First-principles data

gas-phase dissociative electron attachment e⁻ + Rh(allyl)(CO) → Rh(CO)⁻ + allyl by r2SCAN-D4//ωB97X-D3(BJ) (remark: not checked against measurements) -> thermochemical threshold energy at 0 K 1.50 eV
gas-phase dissociative ionization e⁻ + MoCl(NCMe) → Mo(NCMe) + Cl⁺ + 2 e⁻, NCMe: acetonitrile by ωB97M-V//ωB97X-D3(BJ) (remark: not checked against measurements; a ground state's spin is unsure) -> thermochemical threshold energy at 0 K 17.57 eV
the gas-phase ion-pair formation e⁻ + HfCl4(thf) → HfCl3(thf)⁺ + Cl⁻ + e⁻, thf: tetrahydrofuran by B2GP-PLYP-D3(BJ)//ωB97X-D3(BJ) (remark: not checked against measurements) -> thermochemical threshold energy at 0 K 6.97 eV
ionizing electron–Pd(O2CH) collision yielding neutral Pd, a rearranged O2CH cation and 2 free electrons in the gas phase by ωB97M-V//ωB97X-D3(BJ) (remark: not checked against measurements) -> thermochemical threshold energy at 0 K 10.33 eV
the gas-phase dissociative ionization e⁻ + MnS2 → MnS⁺ + S + 2 e⁻ by B2GP-PLYP-D3(BJ)//ωB97X-D3(BJ) (remark: not checked against measurements) -> thermochemical threshold energy at 0 K 10.80 eV
gas-phase dissociative electron attachment e⁻ + Al(SiMe3)Cl2 → Al(SiMe3)Cl⁻ + Cl by ωB97M-V//ωB97X-D3(BJ) (remark: not checked against measurements) -> thermochemical threshold energy at 0 K 3.47 eV
gas-phase dissociative electron attachment e⁻ + Ti(NEt2) → Ti + NEt2⁻ by ωB97M-V//ωB97X-D3(BJ) (remark: not checked against measurements; a ground state's spin is unsure) -> thermochemical threshold energy at 0 K 2.00 eV
gas-phase ion-pair formation e⁻ + Sb(vinyl)2 → Sb(vinyl)⁺ + C2H3⁻ + e⁻ by ωB97M-V//ωB97X-D3(BJ) (remark: not checked against measurements) -> thermochemical threshold energy at 0 K 9.81 eV
dissociative electron capture by gaseous RuCl3(OH) to give RuCl2(OH)⁻ and atomic chlorine by PBE0-D3(BJ)//ωB97X-D3(BJ) (remark: not checked against measurements) -> thermochemical threshold energy at 0 K -0.35 eV
the gas-phase dissociative electron attachment e⁻ + EtOH → OEt + H⁻, parent molecule: ethanol by PBE0-D3(BJ)//ωB97X-D3(BJ) (remark: not checked against measurements; a structure keeps a stray imaginary mode) -> thermochemical threshold energy at 0 K 3.58 eV
gas-phase dissociative ionization e⁻ + InMeEt → InMe⁺ + C2H5 + 2 e⁻ by CCSD(T)//ωB97X-D3(BJ) (remark: not checked against measurements) -> thermochemical threshold energy at 0 K 8.26 eV
dissociative electron capture by gaseous RuH(PF3)3 to give Ru(PF3)3⁻ and atomic hydrogen by PBE0-D3(BJ)//ωB97X-D3(BJ) (remark: not checked against measurements) -> thermochemical threshold energy at 0 K 0.22 eV
gas-phase dissociative ionization e⁻ + RhCp(C2Me2) → Rh(C2Me2)⁺ + Cp + 2 e⁻, C2Me2: 2-butyne by PBE0-D3(BJ)//ωB97X-D3(BJ) (remark: not checked against measurements; a ground state's spin is unsure) -> thermochemical threshold energy at 0 K 10.71 eV
gas-phase ion-pair formation e⁻ + MoMe(CO)3 → Mo(CO)3⁺ + CH3⁻ + e⁻ by r2SCAN-D4//ωB97X-D3(BJ) (remark: not checked against measurements) -> thermochemical threshold energy at 0 K 9.96 eV
gas-phase dissociative ionization e⁻ + AlH(NHMe) → AlH + NHMe⁺ (rearranged) + 2 e⁻ by ωB97M-V//ωB97X-D3(BJ) (remark: not checked against measurements) -> thermochemical threshold energy at 0 K 8.53 eV
dissociative electron capture by gaseous GeCl3I to give GeCl2I⁻ and atomic chlorine by r2SCAN-D4//ωB97X-D3(BJ) (remark: not checked against measurements) -> thermochemical threshold energy at 0 K -0.12 eV
gas-phase dissociative electron attachment e⁻ + InCl2(OPh) → InCl2 + OPh⁻ by ωB97M-V//ωB97X-D3(BJ) (remark: not checked against measurements) -> thermochemical threshold energy at 0 K 0.02 eV
the gas-phase ion-pair formation e⁻ + SbO2F → SbOF⁺ + O⁻ + e⁻ by PBE0-D3(BJ)//ωB97X-D3(BJ) (remark: not checked against measurements) -> thermochemical threshold energy at 0 K 10.84 eV
the gas-phase dissociative electron attachment e⁻ + BH2(SiH3) → BH2⁻ + SiH3 by PBE0-D3(BJ)//ωB97X-D3(BJ) (remark: not checked against measurements; a ground state's spin is unsure) -> thermochemical threshold energy at 0 K 3.15 eV
the gas-phase ion-pair formation e⁻ + InS → In⁺ + S⁻ + e⁻ by CCSD(T)//ωB97X-D3(BJ) (remark: not checked against measurements) -> thermochemical threshold energy at 0 K 6.71 eV
dissociative electron attachment to gas-phase GeCl2(PH3) giving GeCl(PH3)⁻ (a weakly bound complex of fragments) + Cl by ωB97M-V//ωB97X-D3(BJ) (remark: not checked against measurements; a ground state's spin is unsure) -> thermochemical threshold energy at 0 K 3.02 eV
reaction FeS2(g) + e⁻ → FeS⁺(g) + S(g) + 2e⁻ by PBE0-D3(BJ)//ωB97X-D3(BJ) (remark: not checked against measurements; a ground state's spin is unsure) -> thermochemical threshold energy at 0 K 10.96 eV
gas-phase dissociative electron attachment e⁻ + MoMeF4 → MoMeF3 + F⁻ by r2SCAN-D4//ωB97X-D3(BJ) (remark: not checked against measurements) -> thermochemical threshold energy at 0 K 1.09 eV
gas-phase dissociative electron attachment e⁻ + InMeF2 → InF2⁻ + CH3 by ωB97M-V//ωB97X-D3(BJ) (remark: not checked against measurements) -> thermochemical threshold energy at 0 K -0.42 eV
gas-phase dissociative electron attachment e⁻ + RhMe(CO)3 → RhMe(CO)2⁻ + CO by ωB97M-V//ωB97X-D3(BJ) (remark: not checked against measurements) -> thermochemical threshold energy at 0 K 0.18 eV
loss of H⁻ from SiH3(NC4H8) on gas-phase electron attachment to leave neutral SiH2(NC4H8), ligand: pyrrolidino by r2SCAN-D4//ωB97X-D3(BJ) (remark: not checked against measurements) -> thermochemical threshold energy at 0 K 2.87 eV
gas-phase ion-pair formation e⁻ + YH(OEt)2 → Y(OEt)2⁺ + H⁻ + e⁻ by B2GP-PLYP-D3(BJ)//ωB97X-D3(BJ) (remark: not checked against measurements) -> thermochemical threshold energy at 0 K 7.68 eV
F⁺ fragment ion production via e⁻ + MnF3 → MnF2 + F⁺ + 2e⁻ in the gas phase by ωB97M-V//ωB97X-D3(BJ) (remark: not checked against measurements) -> thermochemical threshold energy at 0 K 20.58 eV
gas-phase DEA pathway from GeH2(OH)2 to the fragment anion OH⁻ and its neutral counterpart GeH2(OH) by ωB97M-V//ωB97X-D3(BJ) (remark: not checked against measurements) -> thermochemical threshold energy at 0 K 2.70 eV
Cl⁺ fragment ion production via e⁻ + TaOCl2 → TaOCl + Cl⁺ + 2e⁻ in the gas phase by r2SCAN-D4//ωB97X-D3(BJ) (remark: not checked against measurements; a ground state's spin is unsure; lacks the spin-orbit correction) -> thermochemical threshold energy at 0 K 18.45 eV
reaction InClBr2(g) + e⁻ → InClBr⁺(g) + Br(g) + 2e⁻ by CCSD(T)//ωB97X-D3(BJ) (remark: not checked against measurements) -> thermochemical threshold energy at 0 K 11.13 eV
the gas-phase ion-pair formation e⁻ + SiH2Cl → SiH2⁺ + Cl⁻ + e⁻ by r2SCAN-D4//ωB97X-D3(BJ) (remark: not checked against measurements) -> thermochemical threshold energy at 0 K 9.34 eV